Calculated properties

With r²SCAN, we obtain for an In atom (neighbours O at 2.09, 2.11, 2.15 and 2.21 Å; nearest metal In at 3.15 Å; 2.01 Å from the defect) with the most spin in its sphere at an O vacancy holding one H (charge 0; as H on metal; the missing O was bonded to 2 In, 1 Ga and 1 Zn; nearest metals In at 2.0 Å, In at 2.1 Å, In at 2.5 Å, Zn at 2.6 Å and Ga at 3.2 Å) in amorphous In-Ga-Zn-O (In:Ga:Zn = 3:1:1) (remark: not checked against measurements; a learned potential made the glass; this method's Ga and In couplings were 30 to 70% too small in two measured radicals; the isotropic part lacks core polarization; this form is never the stable one in HSE06) an isotropic ¹¹⁵In hyperfine coupling of 2420 MHz, a principal ¹¹⁵In hyperfine value (smallest in size) of 2350 MHz, a principal ¹¹⁵In hyperfine value (middle in size) of 2354 MHz and a principal ¹¹⁵In hyperfine value (largest in size) of 2557 MHz.
Calculations on an In atom (neighbours O at 2.05, 2.06 and 2.11 Å; nearest metal Zn at 3.16 Å; 1.77 Å from the defect) with the most spin in its sphere at an O vacancy (charge +1; the missing O was bonded to 2 In and 2 Zn; nearest metals In at 1.8 Å, In at 2.3 Å, Zn at 2.5 Å, Zn at 2.9 Å and Zn at 2.9 Å) in In-Zn-O in the amorphous phase (In:Zn at. ratio 1:3) with r²SCAN (remark: not checked against measurements; a learned potential made the glass; it may ionize in a larger cell; this method's Ga and In couplings were 30 to 70% too small in two measured radicals; the isotropic part lacks core polarization; this form is never the stable one in HSE06) yield an isotropic ¹¹⁵In hyperfine coupling of 2509 MHz, a principal ¹¹⁵In hyperfine value (smallest in size) of 2442 MHz, a principal ¹¹⁵In hyperfine value (middle in size) of 2444 MHz and a principal ¹¹⁵In hyperfine value (largest in size) of 2642 MHz.
Calculations on an In atom (neighbours O at 2.07, 2.15, 2.16, 2.19 and 2.30 Å; nearest metal Ga at 3.08 Å; 4.47 Å from the defect) at interstitial H (charge 0; as H on metal; nearest metals Ga at 1.9 Å, Ga at 2.5 Å, In at 2.7 Å, Ga at 2.7 Å and In at 2.7 Å) in amorphous In-Ga oxide (In:Ga = 1:1) with LAK on r2SCAN geometries (remark: a learned potential made the glass; the isotropic part lacks core polarization; this form is never the stable one in HSE06) yield an isotropic ¹¹⁵In hyperfine coupling of 69.8 MHz, a principal ¹¹⁵In hyperfine value (smallest in size) of 65.1 MHz, a principal ¹¹⁵In hyperfine value (middle in size) of 65.3 MHz and a principal ¹¹⁵In hyperfine value (largest in size) of 79.1 MHz.
With r²SCAN, we obtain for an In atom (neighbours O at 2.09, 2.09, 2.20, 2.21, 2.24 and 2.33 Å; nearest metal Ga at 3.07 Å; 4.95 Å from the defect) at an O vacancy (charge +1; the missing O was bonded to 1 Ga and 2 Zn; nearest metals Zn at 1.6 Å, Ga at 1.8 Å, Zn at 2.4 Å, Zn at 2.6 Å and Ga at 2.8 Å) in amorphous In-Ga-Zn oxide (In:Ga:Zn = 1:3:6) (remark: not checked against measurements; a learned potential made the glass; this method's Ga and In couplings were 30 to 70% too small in two measured radicals; the isotropic part lacks core polarization; this form is never the stable one in HSE06) an isotropic ¹¹⁵In hyperfine coupling of 29.0 MHz, a principal ¹¹⁵In hyperfine value (smallest in size) of 27.4 MHz, a principal ¹¹⁵In hyperfine value (middle in size) of 27.7 MHz and a principal ¹¹⁵In hyperfine value (largest in size) of 31.8 MHz.
Calculations on an In atom (neighbours O at 2.15, 2.17, 2.21, 2.30, 2.42, 2.46 and 2.58 Å; nearest metal In at 3.08 Å; 4.04 Å from the defect) at an O vacancy (charge +1; the missing O was bonded to 4 In; nearest metals In at 1.9 Å, In at 2.1 Å, In at 2.3 Å, In at 2.5 Å and Ga at 3.4 Å) in In-Ga-O in the amorphous phase (In:Ga at. ratio 2:1) with LAK on r2SCAN geometries (remark: not checked against measurements; a learned potential made the glass; it may ionize in a larger cell; the isotropic part lacks core polarization; this form is never the stable one in HSE06) yield an isotropic ¹¹⁵In hyperfine coupling of 142 MHz, a principal ¹¹⁵In hyperfine value (smallest in size) of 141 MHz, a principal ¹¹⁵In hyperfine value (middle in size) of 142 MHz and a principal ¹¹⁵In hyperfine value (largest in size) of 142 MHz.
With r²SCAN, we obtain for an In atom (neighbours O at 2.11, 2.13, 2.16, 2.18 and 2.34 Å; nearest metal Zn at 2.96 Å; 2.08 Å from the defect) with the most spin in its sphere at an O vacancy (charge +1; the missing O was bonded to 3 In and 1 Zn; nearest metals In at 2.1 Å, Zn at 2.2 Å, In at 2.2 Å, In at 2.6 Å and Ga at 3.3 Å) in amorphous In-Ga-Zn-O (In:Ga:Zn = 2:1:1) (remark: not checked against measurements; a learned potential made the glass; it may ionize in a larger cell; this method's Ga and In couplings were 30 to 70% too small in two measured radicals; the isotropic part lacks core polarization; this form is never the stable one in HSE06) an isotropic ¹¹⁵In hyperfine coupling of 1557 MHz, a principal ¹¹⁵In hyperfine value (smallest in size) of 1515 MHz, a principal ¹¹⁵In hyperfine value (middle in size) of 1516 MHz and a principal ¹¹⁵In hyperfine value (largest in size) of 1641 MHz.
Calculations on an In atom (neighbours O at 2.10, 2.11, 2.24 and 2.42 Å; nearest metal Zn at 2.99 Å; 2.18 Å from the defect) with the most spin in its sphere at an O vacancy (charge +1; the missing O was bonded to 2 In, 1 Ga and 1 Zn; nearest metals Zn at 2.2 Å, In at 2.2 Å, In at 2.4 Å, Ga at 2.8 Å and Zn at 3.2 Å) in InGaZnO<sub>4</sub> in the amorphous phase with r²SCAN (remark: not checked against measurements; a learned potential made the glass; it may ionize in a larger cell; this method's Ga and In couplings were 30 to 70% too small in two measured radicals; the isotropic part lacks core polarization; this form is never the stable one in HSE06) yield an isotropic ¹¹⁵In hyperfine coupling of 3232 MHz, a principal ¹¹⁵In hyperfine value (smallest in size) of 3172 MHz, a principal ¹¹⁵In hyperfine value (middle in size) of 3176 MHz and a principal ¹¹⁵In hyperfine value (largest in size) of 3349 MHz.
Calculations on an In atom (neighbours O at 2.05, 2.08, 2.08, 2.25 and 2.41 Å; nearest metal Zn at 2.85 Å; 5.02 Å from the defect) at an O vacancy holding one H (charge 0; as H on metal; the missing O was bonded to 2 In, 1 Ga and 1 Zn; nearest metals Zn at 1.9 Å, Ga at 2.0 Å, In at 2.1 Å, In at 2.2 Å and Ga at 3.7 Å) in amorphous In-Ga-Zn oxide (In:Ga:Zn = 3:1:2) with r²SCAN (remark: not checked against measurements; a learned potential made the glass; it may ionize in a larger cell; this method's Ga and In couplings were 30 to 70% too small in two measured radicals; the isotropic part lacks core polarization; this form is never the stable one in HSE06) yield an isotropic ¹¹⁵In hyperfine coupling of 126 MHz, a principal ¹¹⁵In hyperfine value (smallest in size) of 126 MHz, a principal ¹¹⁵In hyperfine value (middle in size) of 126 MHz and a principal ¹¹⁵In hyperfine value (largest in size) of 128 MHz.
Calculations on an In atom (neighbours O at 2.08, 2.10, 2.14, 2.19 and 2.20 Å; nearest metal In at 3.13 Å; 2.27 Å from the defect) at an O vacancy (charge +1; the missing O was bonded to 2 In and 1 Zn; nearest metals In at 2.1 Å, In at 2.3 Å, Zn at 2.3 Å, In at 3.0 Å and In at 3.2 Å) in amorphous In-Ga-Zn oxide (In:Ga:Zn = 2:1:3) with HSE06 on r2SCAN geometries (remark: not checked against measurements; a learned potential made the glass; this method's Ga and In couplings were 30 to 70% too small in two measured radicals; the isotropic part lacks core polarization; this form is never the stable one in HSE06) yield an isotropic ¹¹⁵In hyperfine coupling of 74.9 MHz, a principal ¹¹⁵In hyperfine value (smallest in size) of 65.8 MHz, a principal ¹¹⁵In hyperfine value (middle in size) of 67.1 MHz and a principal ¹¹⁵In hyperfine value (largest in size) of 91.9 MHz.
With r²SCAN, we obtain for an In atom (neighbours O at 2.07, 2.09, 2.14, 2.14 and 2.23 Å; nearest metal Ga at 3.11 Å; 4.77 Å from the defect) at an O vacancy (charge +1; the missing O was bonded to 1 In, 1 Ga and 2 Zn; nearest metals Ga at 1.9 Å, Zn at 2.2 Å, Zn at 2.2 Å, In at 2.4 Å and In at 3.5 Å) in amorphous In-Ga-Zn oxide (In:Ga:Zn = 3:2:1) (remark: not checked against measurements; a learned potential made the glass; it may ionize in a larger cell; this method's Ga and In couplings were 30 to 70% too small in two measured radicals; the isotropic part lacks core polarization; this form is never the stable one in HSE06) an isotropic ¹¹⁵In hyperfine coupling of 103 MHz, a principal ¹¹⁵In hyperfine value (smallest in size) of 99.0 MHz, a principal ¹¹⁵In hyperfine value (middle in size) of 100 MHz and a principal ¹¹⁵In hyperfine value (largest in size) of 111 MHz.
With HSE06 on r2SCAN geometries, we obtain for an In atom (neighbours O at 2.12, 2.14, 2.19, 2.21, 2.23 and 2.24 Å; nearest metal Zn at 2.91 Å; 3.86 Å from the defect) at interstitial H (charge 0; as H on metal; nearest metals Zn at 1.7 Å, In at 2.2 Å, Zn at 2.6 Å, Ga at 3.0 Å and Ga at 3.2 Å) in amorphous In-Ga-Zn-O (In:Ga:Zn = 5:1:3) (remark: a learned potential made the glass; the structure isn't a minimum in HSE06; this method's Ga and In couplings were 30 to 70% too small in two measured radicals; the isotropic part lacks core polarization; this form is never the stable one in HSE06) an isotropic ¹¹⁵In hyperfine coupling of -25.6 MHz, a principal ¹¹⁵In hyperfine value (smallest in size) of -25.2 MHz, a principal ¹¹⁵In hyperfine value (middle in size) of -25.4 MHz and a principal ¹¹⁵In hyperfine value (largest in size) of -26.1 MHz.
With r²SCAN, we obtain for an In atom (neighbours O at 2.07, 2.08, 2.10, 2.15 and 2.19 Å; nearest metal Ga at 2.86 Å; 2.41 Å from the defect) at an O vacancy (charge +1; the missing O was bonded to 1 In and 3 Zn; nearest metals Zn at 1.7 Å, Zn at 1.7 Å, Zn at 1.9 Å, In at 2.4 Å and Ga at 3.6 Å) in amorphous In-Ga-Zn oxide (In:Ga:Zn = 1:1:4) (remark: not checked against measurements; a learned potential made the glass; this method's Ga and In couplings were 30 to 70% too small in two measured radicals; the isotropic part lacks core polarization; this form is never the stable one in HSE06) an isotropic ¹¹⁵In hyperfine coupling of -49.4 MHz, a principal ¹¹⁵In hyperfine value (smallest in size) of -45.1 MHz, a principal ¹¹⁵In hyperfine value (middle in size) of -51.3 MHz and a principal ¹¹⁵In hyperfine value (largest in size) of -52.0 MHz.
With r²SCAN, we obtain for an In atom (neighbours O at 2.08, 2.17, 2.21, 2.23, 2.28 and 2.37 Å; nearest metal Zn at 3.11 Å; 6.29 Å from the defect) at an O vacancy holding one H (charge 0; as H on metal; the missing O was bonded to 3 Ga; nearest metals Ga at 1.9 Å, Ga at 1.9 Å, Ga at 2.5 Å, Ga at 3.3 Å and Ga at 3.3 Å) in amorphous In-Ga-Zn-O (In:Ga:Zn = 1:3:2) (remark: not checked against measurements; a learned potential made the glass; this method's Ga and In couplings were 30 to 70% too small in two measured radicals; the isotropic part lacks core polarization; this form is never the stable one in HSE06) an isotropic ¹¹⁵In hyperfine coupling of 55.9 MHz, a principal ¹¹⁵In hyperfine value (smallest in size) of 55.1 MHz, a principal ¹¹⁵In hyperfine value (middle in size) of 55.6 MHz and a principal ¹¹⁵In hyperfine value (largest in size) of 57.1 MHz.
With r²SCAN, we obtain for an In atom (neighbours O at 2.07, 2.09, 2.09, 2.17 and 2.42 Å; nearest metal Zn at 2.88 Å; 4.97 Å from the defect) at an O vacancy (charge +1; the missing O was bonded to 1 In and 3 Zn; nearest metals In at 1.8 Å, Zn at 1.9 Å, Zn at 2.2 Å, Zn at 2.6 Å and Zn at 3.3 Å) in In-Zn-O in the amorphous phase (In:Zn at. ratio 1:1) (remark: not checked against measurements; a learned potential made the glass; it may ionize in a larger cell; this method's Ga and In couplings were 30 to 70% too small in two measured radicals; the isotropic part lacks core polarization; this form is never the stable one in HSE06) an isotropic ¹¹⁵In hyperfine coupling of 79.9 MHz, a principal ¹¹⁵In hyperfine value (smallest in size) of 77.9 MHz, a principal ¹¹⁵In hyperfine value (middle in size) of 78.2 MHz and a principal ¹¹⁵In hyperfine value (largest in size) of 83.6 MHz.
Calculations on an In atom (neighbours O at 2.03, 2.09, 2.13, 2.16 and 2.23 Å; H at 2.03 Å; nearest metal In at 3.17 Å; 2.03 Å from the defect) at interstitial H (charge 0; as H on metal; nearest metals In at 2.0 Å, In at 2.1 Å, Zn at 3.1 Å, In at 3.2 Å and In at 3.5 Å) in In-Zn-O in the amorphous phase (In:Zn at. ratio 5:1) with HSE06 on r2SCAN geometries (remark: a learned potential made the glass; the structure isn't a minimum in HSE06; this method's Ga and In couplings were 30 to 70% too small in two measured radicals; the isotropic part lacks core polarization; this form is never the stable one in HSE06) yield an isotropic ¹¹⁵In hyperfine coupling of -358 MHz, a principal ¹¹⁵In hyperfine value (smallest in size) of -333 MHz, a principal ¹¹⁵In hyperfine value (middle in size) of -368 MHz and a principal ¹¹⁵In hyperfine value (largest in size) of -373 MHz.
With LAK on r2SCAN geometries, we obtain for an In atom (neighbours O at 2.17, 2.19, 2.19, 2.27, 2.29 and 2.33 Å; nearest metal Zn at 2.89 Å; 4.27 Å from the defect) at an O vacancy (charge +1; the missing O was bonded to 3 In; nearest metals In at 1.8 Å, In at 2.3 Å, In at 2.7 Å, In at 3.8 Å and In at 3.9 Å) in amorphous In-Ga-Zn oxide (In:Ga:Zn = 4:1:1) (remark: not checked against measurements; a learned potential made the glass; it may ionize in a larger cell; the isotropic part lacks core polarization; this form is never the stable one in HSE06) an isotropic ¹¹⁵In hyperfine coupling of 216 MHz, a principal ¹¹⁵In hyperfine value (smallest in size) of 214 MHz, a principal ¹¹⁵In hyperfine value (middle in size) of 215 MHz and a principal ¹¹⁵In hyperfine value (largest in size) of 219 MHz.